Computed values

PET-OMAD-S (machine-learned potential) gives AlBP2(11-20) (P3m1, No. 156) (slab thickness = 13.9 Å) a surface energy of 0.7 J/m².

PBEsol+D3(BJ) predicts that neutral Vac_O (site 2 of 6) in BiMg2Sb3O12 (Cmm2, No. 35) (pure-element reservoirs, 36-atom supercell) (remark: doubtful: it includes the strain energy of another functional's geometry) has a formation energy E_f of 3.8 eV.

DFT-PBE gives AlCo(10-10) (R-3m, No. 166) (slab thickness = 4.7 Å) a net magnetic moment μ of 0.5 Bohr magnetons per atom.

DFT-r2SCAN predicts that Au2K2GeSe4(010) (Fddd, No. 70) (slab thickness = 7.0 Å) has an ionization potential of 5.3 eV.

DFT-PBE predicts that neutral Vac_Zn in Zn4TeSe3 (P-43m, No. 215) (32 atoms/cell) (remark: doubtful: the moment doesn't fit the electron count, so bands are partly filled on this k-mesh) has a calculated largest spacing between adjacent energy levels near the Fermi level of 0.976 eV and a calculated electronic gap between occupied and empty levels of 0.000 eV.

DFT-PBE predicts that ZnHgCdMgTe4 (I-4, No. 82) has a heat of formation of -0.5 eV per atom.

As measured, TaLaN2O (phase not stated) has an optical gap of 2.0 eV (powder, diffuse reflectance onset). HSEsol gives TaLaN2O (Fmmm, No. 69) a calculated band gap Eg of 1.6 eV.

DFT-r2SCAN predicts that a two-dimensional crystal of MoW2Te2S2Se2 has a directionally averaged hole effective mass (harmonic mean) of 0.476 mₑ and an E_mix (reference: W2MoS4Se2 and W2MoTe4Se2 sheets of the same type) of 4.811 meV/atom.

DFT-r2SCAN predicts that Pb substituting for Ga in Ti2CGa MAX phase (P63/mmc) (12.5% Pb) has a near-Fermi-level density of states (DOS, window half-width ≈ 0.4 eV) of 0.339 states/eV per atom.

DFT-PBE predicts that a neutral N vacancy (next to 1 Ga, 1 In and 4 Sc) in Sc2InGaN4 (Cmmm) (32-atom cell) has an average outward displacement of the defect's nearest neighbors of 0.058 Å and a maximum host-atom displacement Δr_max of 0.251 Å.

HSE06+D3(BJ)-ATM gives Ga2In2SSe3 (P3m1, No. 156) a calculated largest spacing between adjacent energy levels near the Fermi level of 1.177 eV and a calculated electronic gap between occupied and empty levels of 1.177 eV.

DFT-PBEsol gives a neutral Zr vacancy (site 2 of 3) in Zr6AlSiC4 (P-6m2) (36-atom cell) a near-Fermi-level density of states (DOS, window half-width ≈ 0.4 eV) of 0.305 states/eV per atom.